First-principles data

* initially bare monoclinic HfO2(-111), then modified (O replaced by 2 Cl: 0.8 per nm²), recoil ejection of Cl from the surface, kick along the outward normal to the Cl atom, which has 2 Cl-Hf bonds to the surface and lies 0.20 Å below the highest atom, 1.31 nm² cell at 0 K, one trajectory after a recoil of 6.731 eV: r2SCAN molecular dynamics (remark: the fragment may still share charge with the slab where its flight was stopped) Cl height change z(80.31 fs) − z(0) 3.54 angstrom